Formula	Space group	Case	Method	Result
AgCuAl	P6̄m2	-	PBEsol	density of electronic states g(E) within roughly 0.2 eV on either side of the Fermi level 0.191 states/eV per atom; average Fermi velocity 11.79 10⁵ m/s; arithmetic mean of the Voigt and Reuss shear moduli 48.43 GPa; modulus of elasticity (Hill average) 128.5 GPa; stiffness matrix element C11 217.9 GPa; stiffness matrix element C12 100.9 GPa
W2TiSi2C5	P3m1	-	PBEsol	formation enthalpy 0.2 eV/atom
CuBS₂	I4̄2d	under biaxial strain of +1% in the (110) plane	PBEsol	total energy per atom referenced to zero strain 2.271 meV/atom; mean biaxial stress (tension positive) 2.613 GPa
CsVS₂	C2/c	-	PBEsol	mean atomic volume 29 A^3/atom